Calculated properties

formula & functional & remark & result \\
\hline
Re on S's site in free-standing monolayer 2H-MoS2 & r²SCAN+rVV10 & a lower bound, as the guest's own compounds aren't counted; not checked against measurements & uncharged-defect formation energy (Mo-rich, μ_Re from bulk hcp Re) 4.83 eV; uncharged-defect formation energy (S-rich, μ_Re from bulk hcp Re) 6.22 eV \\
Os_W defect in a free-standing 2H-WS$_{2}$ monolayer & r²SCAN+rVV10 & not checked against measurements & defect formation energy in the neutral charge state, with chemical potentials set by hcp Os and bcc W 3.37 eV \\
interstitial aluminum within the layer of free-standing single-layer 2H-WSe$_{2}$ & rev-vdW-DF2 & the same atoms are lower as another defect; not checked against measurements & formation energy of the neutral defect relative to bulk fcc Al 4.35 eV \\